First-principles data

HSE06 predicts that C on O's site next to Lu on Hf's site in monoclinic HfO2 (space group P21/c) (charge +2, spin 1/2, on the O site with 3 Hf at a mean 2.08 Å, about C1 symmetry) has a net spin on all the C atoms of 0.54 electrons, a net spin on all the Hf atoms of 0.17 electrons, a net spin on all the Lu atoms of 0.00 electrons and a net spin on all the O atoms of 0.29 electrons.